SnTa3 (P4/mmm, no. 123) | LDA (VWN) | computed band gap: 0.00 eV [observed: SnTa3 (A15, Pm-3n): band gap 0 eV (a metal, no gap)]
Co3MoN4 (Pmn21, no. 31) | HISS (remark: doubtful: it relaxed to a cell whose proportions differ from the given one's by over 8%) | computed band gap: 0.00 eV
La2Pt2Zn (C2/m, no. 12) | HSEsol | computed band gap: 0.00 eV
O2SeY2 (P-3m1, no. 164), (0001) plane strained biaxially by +3.6% | r²SCAN | computed band gap: 2.83 eV
InS6Sb2Sc (R3m, no. 160) | PBE0 | computed band gap: 1.71 eV
I4RbSTa (C2, no. 5) | LDA | computed band gap: 1.03 eV
BiBr6MgTl (P312, no. 149) | LAK | computed band gap: 3.53 eV
BiSc3SeTe5 (Cm, no. 8), ε_biax = +2% in the (100) plane, all other strains zero | HSE06 | computed band gap: 1.38 eV
CaSbSn2 (P4/mmm, no. 123) | LDA | computed band gap: 0.00 eV
In3Al2AsN2P2 (Cm) | HSE06 | computed band gap: 0.00 eV
BaO3Sn (C2/m, no. 12) | HSE06 | computed band gap: 3.86 eV [observed: BaO3Sn (perovskite, Pm-3m): band gap 3.0 eV (approximate)]
Ag2Au2BaCa (P-3m1, no. 164), at a pressure of 8 GPa | sX-LDA | computed band gap: 0.00 eV
Cu8Ir (I4/mmm, no. 139), uniaxially strained by +1.5% along [110] | HSE06 | computed band gap: 0.00 eV
MgSSeZn (Cc, no. 9) | HSE06 | computed band gap: 3.40 eV
Rh3Zn2Sb (P-3m1), +3% uniaxial strain along [11-20] | HSE06 | computed band gap: 0.00 eV
Mo4Nb2PtRh (Pmmm, no. 47) | SCAN | computed band gap: 0.00 eV
O8Si3Ti (P2/m, no. 10) | HSE06 | computed band gap: 2.81 eV
AlF6KTl2 (Fm-3m, no. 225) | HSE06 | computed band gap: 5.89 eV
Al2MgSe4 (I-42m, no. 121), ε_biax = +3% in the (001) plane, all other strains zero | r2SCAN+D3(BJ) | computed band gap: 2.53 eV
Ba2BiO6Os (R-3, no. 148) | PBEsol (remark: not the ground state) | computed band gap: 0.21 eV
S5V2 (P21/m, no. 11) | optB88-vdW | computed band gap: 0.00 eV
RuTiAl (I4mm), +6.75% shear strain between [110] and [001] | HSE06 | computed band gap: 0.00 eV
AlN4Sc3 (I4/mmm, no. 139), (001) plane strained biaxially by +1% | GLLB-SC | computed band gap: 1.82 eV
AsCu3S2Se2 (Cmm2, no. 35) | PBEsol | computed band gap: 0.00 eV